When YNiAl2 (P4/mmm) is calculated with PET-OMAD-S (machine-learned potential) (remark: doubtful: the cell and its end members may not have kept one structure), the mixing enthalpy with respect to Pm-3m YAl and Pm-3m NiAl is 244.6 meV/atom.